Calculated properties

Calculations on the Ni_Ag defect (site 2 of 3) in monoclinic Ag5Cu4 intermetallic (C2/m) (1 out of 20) with BEEF-vdW (remark: doubtful: it includes the strain energy of another functional's geometry) yield a substitution energy E_sub of 0.46 eV.

Calculations on the Mn_Ti defect (site 3 of 4) in trigonal WTi2C2Si (P3m1) (1 out of 16) with MACE-MPA-0 (machine-learned potential) yield a substitution energy E_sub of 1.34 eV.

Calculations on the Sn_Al defect (next to 12 Al) in rhombohedral Cu2Al5 intermetallic (R-3m) (1 out of 35) with HSE06 yield a substitution energy E_sub of 1.00 eV.

Calculations on the Fe_In defect (site 3 of 3) in hexagonal Pt3In2 intermetallic (P63/mmc) (1 out of 16) with r2SCAN+rVV10 (remark: doubtful: it includes the strain energy of another functional's geometry) yield a substitution energy E_sub of 1.47 eV.

Calculations on Mg substituting for Al in B2 IrAl (Pm-3m) (1 in 16) with optB88-vdW (remark: doubtful: it includes the strain energy of another functional's geometry) yield a substitution energy E_sub of 0.31 eV.

With PET-OMat-S (machine-learned potential), we obtain for the Si_Ge defect (8-fold site) in trigonal palladium germanide Pd25Ge9 (P-3) (1 out of 9) a substitution energy E_sub of -0.55 eV.

Calculations on the Fe_Zn defect (site 2 of 2) in trigonal calcium zinc oxide CaZn2O3 (P3m1) (1 out of 8) with r2SCAN+rVV10 (remark: doubtful: it includes the strain energy of another functional's geometry) yield a substitution energy E_sub of 1.03 eV.

With HSE06, we obtain for the Zn_Mg defect in orthorhombic magnesium copper tin sulfide MgCuSnS4 (Imma) (1 out of 4) (remark: doubtful: it includes the strain energy of another functional's geometry) a substitution energy E_sub of 1.52 eV.